First-principles data

ordered InTe0.5Se0.5, atomically thin sheet | HSE | computed band gap 2.1 eV
calcite-type indium orthoborate, -4.5% biaxial strain in the (10-10) plane | r²SCAN | computed band gap 3.8 eV; vs observed: unstrained InBO3 (calcite type, R-3c): band gap = 5.3 eV (powder)